At the SCAN0 level, AuCuAl2O4 (P-6m2) (on the lattice of AuCuGa2O4) shows a computed band gap of 3.1 eV.